LuSc3O6 [R-3] by DFT (r2SCAN) -> onset of strong absorption (10 per μm) 4.953 eV, reflectance at 589 nm 12.40 %, refractive index at 589 nm 2.087, extinction coefficient at 589 nm 0.000, refractive index at 193 nm 2.342, extinction coefficient at 193 nm 1.077
orthorhombic GaIn4B2P7 [Imm2], +3% equibiaxial strain in (010) by DFT (PBEsol) -> onset of strong absorption (10 per μm) 1.869 eV, reflectance at 589 nm 40.89 %, refractive index at 589 nm 4.389, extinction coefficient at 589 nm 0.812, refractive index at 193 nm 1.192, extinction coefficient at 193 nm 2.508
orthorhombic TaTlF8 [Amm2] by DSH -> onset of strong absorption (10 per μm) 7.659 eV, reflectance at 589 nm 4.378 %, refractive index at 589 nm 1.529, extinction coefficient at 589 nm 0.000, refractive index at 193 nm 1.678, extinction coefficient at 193 nm 0.000
trigonal BiMgRbCl6 [P312] by r²SCAN0 -> onset of strong absorption (10 per μm) 6.063 eV, reflectance at 589 nm 7.090 %, refractive index at 589 nm 1.726, extinction coefficient at 589 nm 0.000, refractive index at 193 nm 2.464, extinction coefficient at 193 nm 0.771
trigonal VSn2Ga3Ca3O14 [P321], using the Ca3Al3Sn2VO14 cell parameters by hybrid DFT (HSE06) -> onset of strong absorption (10 per μm) 3.705 eV, reflectance at 589 nm 11.79 %, refractive index at 589 nm 2.046, refractive index at 193 nm 2.054, extinction coefficient at 193 nm 0.676
tetragonal AgKC2 [P42/mmc] by DFT (PBEsol) -> onset of strong absorption (10 per μm) 2.808 eV, reflectance at 589 nm 15.03 %, refractive index at 589 nm 2.266, extinction coefficient at 589 nm 0.000, refractive index at 193 nm 1.565, extinction coefficient at 193 nm 0.680
ilmenite SnZnO3, shear strain of +2.25% between the [11-20] and [0001] directions by DFT (r2SCAN) -> onset of strong absorption (10 per μm) 3.790 eV, reflectance at 589 nm 12.74 %, refractive index at 589 nm 2.110, extinction coefficient at 589 nm 0.001, refractive index at 193 nm 2.145, extinction coefficient at 193 nm 0.687
orthorhombic Ni3Ti3GeSi2 [Imm2], using the Ti3Pt3GeSi2 cell parameters by DFT (r2SCAN) -> onset of strong absorption (10 per μm) 1.318 eV, reflectance at 589 nm 56.42 %, refractive index at 589 nm 4.777, extinction coefficient at 589 nm 3.237, refractive index at 193 nm 1.194, extinction coefficient at 193 nm 2.163
zinc blende ZnO by DFT (PBEsol) (remark: doubtful) -> onset of strong absorption (10 per μm) 2.228 eV
NaZrPO5 [C2/c] by hybrid DFT (HSE06) -> onset of strong absorption (10 per μm) 6.384 eV, reflectance at 589 nm 7.171 %, refractive index at 589 nm 1.732, extinction coefficient at 589 nm 0.000, refractive index at 193 nm 2.387, extinction coefficient at 193 nm 0.186
hexagonal InYCO [P63mc] by hybrid DFT (HSE06) -> onset of strong absorption (10 per μm) 3.491 eV, reflectance at 589 nm 23.57 %, refractive index at 589 nm 2.885, extinction coefficient at 589 nm 0.081, refractive index at 193 nm 2.309, extinction coefficient at 193 nm 1.463
tetragonal Y2S2Te [I4/mmm], using the Bi2S2Te cell parameters by DFT (PBEsol) -> onset of strong absorption (10 per μm) 1.763 eV, reflectance at 589 nm 36.71 %, refractive index at 589 nm 3.965, extinction coefficient at 589 nm 0.639, refractive index at 193 nm 1.751, extinction coefficient at 193 nm 1.719